Simulation summary

Crystal  Space group  Case  Theory  Remark  Result
Li3La2(BO3)3  P21/c, monoclinic  H interstitial (H_i)  r2SCAN, against HSE06's band edges  -  donor ionization energy 2.84 eV; deepest defect energy level (above the VBM or below the CBM, whichever is closer) 2.84 eV; defect acceptor level above the valence band edge 3.85 eV; ΔE_form(H_i, q = +1, EF = E_VBM) for a H2 gas reservoir -1.85 eV
La3ScO6  R-3, rhombohedral  Cd interstitial (Cd_i)  r2SCAN, against HSE06's band edges  -  donor ionization energy 1.72 eV; defect acceptor level above the valence band edge 4.22 eV; deepest defect energy level (above the VBM or below the CBM, whichever is closer) 1.72 eV
scheelite-type BaMoO4  I41/a  interstitial Cl  r2SCAN, against HSE06's band edges  -  donor ionization energy 3.63 eV; defect acceptor level above the valence band edge 1.95 eV; deepest defect energy level (above the VBM or below the CBM, whichever is closer) 1.95 eV
Ga4SnSb2Te  I-42m, tetragonal  Ca interstitial (Ca_i)  a hydrogen-like model (on r2SCAN+rVV10's band mass)  a hydrogen-like estimate  donor ionization energy 0.00 eV; deepest defect energy level (above the VBM or below the CBM, whichever is closer) 0.01 eV
Be2SnSiP4  I-4, tetragonal  Ag interstitial (Ag_i)  a hydrogen-like model (on r2SCAN's band mass)  a hydrogen-like estimate  donor ionization energy 0.04 eV; deepest defect energy level (above the VBM or below the CBM, whichever is closer) 0.04 eV
ZrSnO3  R-3, rhombohedral  Cu interstitial (Cu_i)  r2SCAN+rVV10, against HSE06's band edges  -  donor ionization energy 1.02 eV; defect acceptor level above the valence band edge 1.92 eV; deepest defect energy level (above the VBM or below the CBM, whichever is closer) 1.02 eV
β-AlF3  -  Ag interstitial (Ag_i)  r2SCAN, against HSE06's band edges  -  donor ionization energy 3.23 eV; defect acceptor level above the valence band edge 9.29 eV; deepest defect energy level (above the VBM or below the CBM, whichever is closer) 3.23 eV
Ag2BeSiS4  I-4, tetragonal  Al interstitial (Al_i)  r2SCAN, against HSE06's band edges  -  donor ionization energy 1.42 eV; defect acceptor level above the valence band edge 2.29 eV; deepest defect energy level (above the VBM or below the CBM, whichever is closer) 1.53 eV
SrCa2O3  P-3m1, trigonal  Ni interstitial (Ni_i)  r2SCAN, against HSE06's band edges  -  donor ionization energy 1.11 eV; deepest defect energy level (above the VBM or below the CBM, whichever is closer) 2.33 eV
InAsSe3  Cmc21, orthorhombic  F interstitial (F_i)  r2SCAN+rVV10, against HSE06's band edges  -  donor ionization energy 0.83 eV; defect acceptor level above the valence band edge 0.39 eV; deepest defect energy level (above the VBM or below the CBM, whichever is closer) 0.39 eV
Cd2Sn2Sb3As  C2, monoclinic  Li interstitial (Li_i)  a hydrogen-like model (on r2SCAN+rVV10's band mass)  a hydrogen-like estimate  donor ionization energy 0.00 eV; deepest defect energy level (above the VBM or below the CBM, whichever is closer) 0.00 eV
BiSbTe3  P2/m, monoclinic  Zn interstitial (Zn_i)  r2SCAN+rVV10, against HSE06's band edges  -  donor ionization energy 0.25 eV; deepest defect energy level (above the VBM or below the CBM, whichever is closer) 0.25 eV
wurtzite InP  P63mc  interstitial S  r2SCAN+rVV10, against HSE06's band edges  -  donor ionization energy 1.36 eV; deepest defect energy level (above the VBM or below the CBM, whichever is closer) 0.12 eV
alpha-PbO2-type SnO2  Pbcn, orthorhombic  substitutional Rh on the Sn site (RhSn)  r2SCAN, against HSE06's band edges  -  donor ionization energy 1.48 eV; defect acceptor level above the valence band edge 2.75 eV; deepest defect energy level (above the VBM or below the CBM, whichever is closer) 1.48 eV
Ca5Zr3F22  P21212, orthorhombic  Zn interstitial (Zn_i)  r2SCAN, against HSE06's band edges  -  donor ionization energy 1.81 eV; defect acceptor level above the valence band edge 6.86 eV; deepest defect energy level (above the VBM or below the CBM, whichever is closer) 1.81 eV
cubic ZrW2O8  P213, cubic  Si interstitial (Si_i)  r2SCAN, against HSE06's band edges  -  donor ionization energy 0.80 eV; defect acceptor level above the valence band edge 4.54 eV; deepest defect energy level (above the VBM or below the CBM, whichever is closer) 2.18 eV
CaC2-type BaO2  -  substitutional N on the O site (NO)  r2SCAN, against HSE06's band edges  -  donor ionization energy 2.55 eV; deepest defect energy level (above the VBM or below the CBM, whichever is closer) 1.27 eV; defect acceptor level above the valence band edge 2.73 eV; defect capture barrier Eb (classical) 0.59 eV; photon energy at the acceptor emission maximum 1.61 eV
ordered Mg0.25Zn0.75Se  P-43m, cubic  substitutional As on the Se site (AsSe)  r2SCAN, against HSE06's band edges  -  donor ionization energy 2.42 eV; defect acceptor level above the valence band edge 0.96 eV; deepest defect energy level (above the VBM or below the CBM, whichever is closer) 0.96 eV
MgBeSn2P4  I-4, tetragonal  substitutional Cu on the Mg site (CuMg)  r2SCAN, against HSE06's band edges  -  donor ionization energy 1.71 eV; defect acceptor level above the valence band edge 0.57 eV; deepest defect energy level (above the VBM or below the CBM, whichever is closer) 0.57 eV; peak emission energy Eem of the defect 1.17 eV; defect capture barrier Eb (classical) 2.62 eV
ordered Hg0.25Zn0.75S  Pmn21, orthorhombic  substitutional As on the S site (AsS)  r2SCAN, against HSE06's band edges  -  donor ionization energy 1.97 eV; defect acceptor level above the valence band edge 0.82 eV; deepest defect energy level (above the VBM or below the CBM, whichever is closer) 0.82 eV
In2AlN3  Cmc21, orthorhombic  substitutional Pd on the Al site (PdAl)  r2SCAN, against HSE06's band edges  -  donor ionization energy 0.86 eV; deepest defect energy level (above the VBM or below the CBM, whichever is closer) 0.86 eV
ZrO2  Pca21  In on Zr's site  r2SCAN, against HSE06's band edges  -  donor ionization energy 4.79 eV; defect acceptor level above the valence band edge 0.80 eV; deepest defect energy level (above the VBM or below the CBM, whichever is closer) 0.80 eV
Ba2Si5N8  Pmn21, orthorhombic  S interstitial (S_i)  r2SCAN, against HSE06's band edges  -  donor ionization energy 2.81 eV; defect acceptor level above the valence band edge 2.86 eV; deepest defect energy level (above the VBM or below the CBM, whichever is closer) 1.32 eV
AgCuGa2O4  P-6m2, hexagonal  B interstitial (B_i)  a hydrogen-like model (on r2SCAN's band mass)  a hydrogen-like estimate  donor ionization energy 0.06 eV